Computed values

## orthorhombic HfTiW$_{14}$ (Cmmm)
r²SCAN results
absorptive part of the interband relative permittivity at 0.5 eV: 64
absorptive part of the interband relative permittivity at 0.75 eV: 36
absorptive part of the interband relative permittivity at 1 eV: 36
absorptive part of the interband relative permittivity at 1.25 eV: 36
absorptive part of the interband relative permittivity at 1.5 eV: 34
absorptive part of the interband relative permittivity at 2 eV: 24